Compound & Space group & System & Method & Remark & Energy relative to the unstrained structure [meV per atom] & Mean in-plane stress (negative in compression) [GPa] \\
\hline
CrCo₂ & Cmcm & +2% biaxial strain in the (001) plane, other dimensions held & PET-OMat-S (machine-learned potential) & - & 12.93 & 9.376 \\
Th₄N₂Bi₂SO & C222 & +1.5% biaxial strain in the (100) plane & DFT (r2SCAN) & - & 5.011 & 2.345 \\
D019 WCo₃ & - & +2.4% biaxial strain in the (0001) plane & HSEsol & doubtful & 25.73 & 14.37 \\
Cu₄ZnCdAl₂Te₈ & Amm2 & +1% biaxial strain in the (001) plane, other dimensions held & SevenNet-0 (machine-learned potential) & - & 1.840 & 1.007 \\